aqueous [NbOF2(OH)2(H2O)]⁻, distorted octahedral, singlet | ωB97M-V/SMD//B3LYP-D4 with no outer waters | minimum niobium–fluorine Wiberg bond index: 0.54 | WBI_max(Nb–F): 0.56 | Wiberg bond index (WBI) of the Nb–oxo bond: 1.75 | minimum niobium–hydroxide Wiberg bond index: 0.71 | maximum niobium–hydroxide bond order (Wiberg): 0.78 | WBI(Nb–OH₂): 0.15